Simulation summary

K2GeO3 [Cmc21] / DFT (r2SCAN) / mass density: 3.05 g/cm3 / decomposition energy ΔE_d (compound minus competing phases): 15 meV atom⁻¹ / atomization energy per atom: 4.27 eV per atom [experiment: K2GeO3 (phase not stated): density = 3.4 g/cm³ (294.65 K)]
Cs2NaScH6 [Fm-3m] / DFT (r2SCAN) / pressure coefficient of the mean refractive index: 26.08 10⁻³ per GPa / maximum stress-optic coefficient: 13.22 per TPa / max. AOFM for longitudinal acoustic waves: 14.84 10⁻¹⁵ s³/kg / maximum Brillouin figure of merit n⁷p²/(ρv): 262.3 10⁻⁹ m² s/kg